{"formula": "RuTl2Na3O6", "sg": "#12", "xc": "r2SCAN", "net spin moment [Bohr magnetons per atom]": 0.1}
{"formula": "PuBiBaO6", "sg": "#163", "xc": "r2SCAN", "Pu spin moment magnitude (with SOC) [μB]": 1.09}
{"formula": "BaUZrO6", "sg": "P-31c", "xc": "r2SCAN", "mean Bader basin volume V_Bader of Ba [Å^3]": 26.4, "mean Bader basin volume V_Bader of U [Å^3]": 14.6, "mean Bader basin volume V_Bader of Zr [Å^3]": 10.4, "mean Bader basin volume V_Bader of O [Å^3]": 17.4}
{"formula": "InYS3", "sg": "#11", "xc": "r2SCAN+rVV10", "yttrium 4d occupation number per atom": 1.7, "indium 5s occupation number per atom": 0.9, "normalized first moment of the occupied In 5s projected density of states about the VBM [eV]": -5.99, "indium 5p occupation number per atom": 1.5, "sulfur 3p occupation number per atom": 4.7, "normalized first moment of the occupied S 3p projected density of states about the VBM [eV]": -1.63}
{"formula": "Sn2PtRh2", "sg": "#36", "xc": "r2SCAN", "formation energy [eV per atom]": -0.4}
{"formula": "Ti2NiAg2Se6", "sg": "#162", "xc": "r2SCAN", "silver 4d occupation number per atom": 9.8, "normalized first moment of the occupied Ag 4d projected density of states about the VBM [eV]": -3.99, "nickel 3d occupation number per atom": 8.5, "normalized first moment of the occupied Ni 3d projected density of states about the VBM [eV]": -2.58, "titanium 3d occupation number per atom": 2.6, "normalized first moment of the occupied Ti 3d projected density of states about the VBM [eV]": -2.99}
{"formula": "YV2Ga4", "sg": "I4/mmm", "xc": "r2SCAN", "mean local plus induced spin moment per V atom [μB]": 1.64}
{"formula": "InKTe2", "sg": "#140", "xc": "r2SCAN+rVV10", "electron band mass [m₀]": 0.30}
{"formula": "NaRbO", "sg": "#129", "xc": "r2SCAN", "Vzz(Rb) [×10²¹ V/m²]": -0.101, "asymmetry parameter of the electric field gradient at Rb": 0.00, "absolute value of eQV_zz/h at the rubidium nucleus [MHz]": 0.325, "highest Rb NQR frequency [MHz]": 0.163, "Vzz(Na) [×10²¹ V/m²]": 0.61, "asymmetry parameter of the electric field gradient at Na": 0.00}
{"formula": "AlBe3H9", "sg": "#9", "xc": "r2SCAN", "aluminum 3p occupation number per atom": 1.5, "normalized first moment of the occupied Al 3p projected density of states about the VBM [eV]": -2.77, "hydrogen 1s occupation number per atom": 1.1, "normalized first moment of the occupied H 1s projected density of states about the VBM [eV]": -2.35}
{"formula": "Ba2BiZnS5", "sg": "Cmc21", "xc": "r2SCAN+rVV10", "g(EF) [per eV per atom]": 0.56}
{"formula": "Mo5Cr", "sg": "Cmmm", "xc": "r2SCAN", "Bader partial charge averaged over Mo sites [e]": -0.05, "Bader partial charge averaged over Cr sites [e]": 0.27}
{"formula": "Ru3Sc3AsP2", "sg": "#189", "xc": "r2SCAN", "volume-normalized absorption cross section of a small nanosphere in water (400–700 nm) [μm²/μm³]": 11, "volume-normalized absorption cross section of a small nanosphere in water (700–1350 nm) [μm²/μm³]": 5.9}
{"formula": "C14H12N2O10Pd", "sg": "#2", "xc": "r2SCAN+rVV10", "nitrogen 2p occupation number per atom": 3.5, "normalized first moment of the occupied N 2p projected density of states about the VBM [eV]": -5.41, "hydrogen 1s occupation number per atom": 0.5, "normalized first moment of the occupied H 1s projected density of states about the VBM [eV]": -6.46, "palladium 4d occupation number per atom": 8.6, "normalized first moment of the occupied Pd 4d projected density of states about the VBM [eV]": -1.34}
{"formula": "Cs3TlU2Se6", "sg": "C2/m", "xc": "r2SCAN+rVV10", "mean Bader basin volume V_Bader of Cs [Å^3]": 38.8, "mean Bader basin volume V_Bader of Tl [Å^3]": 32.2, "mean Bader basin volume V_Bader of U [Å^3]": 21.6, "mean Bader basin volume V_Bader of Se [Å^3]": 37.3}
{"formula": "C12H14CoLiN10O2", "sg": "C2/c", "xc": "r2SCAN+rVV10", "Pugh's ductility index (B/G)": 2.79, "speed of longitudinal sound waves [km s⁻¹]": 4.27, "shear sound velocity [km s⁻¹]": 2.10, "average sound velocity [km s⁻¹]": 2.36, "Debye temperature [K]": 314, "glass limit of κ_lat [W/mK]": 0.94}